Rh3PtGa2 (P2/m)
functional: AM05
remark: doubtful: it includes the strain energy of another functional's geometry
formation enthalpy: -0.5 eV per atom

HfNiCuIn (F-43m)
functional: r2SCAN+rVV10
formation enthalpy: -0.4 eV per atom

Ba3Sc4O9 (R-3)
functional: r2SCAN+rVV10
formation enthalpy: -3.6 eV per atom

ZrNbAlC (P-6m2)
functional: r2SCAN-L
formation enthalpy: -0.7 eV per atom

Cd3Mg3S4Te2 (P3m1)
functional: r2SCAN
formation enthalpy: -1.0 eV per atom

Ni6SnSb (P-6m2)
functional: RPA@r2SCAN
formation enthalpy: -0.2 eV per atom

Ta3NbN4O4 (P1)
functional: HSE06
formation enthalpy: -2.0 eV per atom

Hf2TiO6 (P-3m1)
functional: rVV10
formation enthalpy: -3.2 eV per atom

WTaPd4 (P4/mmm)
functional: r2SCAN
formation enthalpy: -0.2 eV per atom

TiZrSnS6 (Cm)
functional: r2SCAN+D3(BJ)
formation enthalpy: -1.3 eV per atom

YScAuAg (F-43m)
functional: r2SCAN
formation enthalpy: -0.6 eV per atom

ZnCd2O3 (Cc)
functional: HSE06
remark: doubtful: it includes the strain energy of another functional's geometry
formation enthalpy: -1.2 eV per atom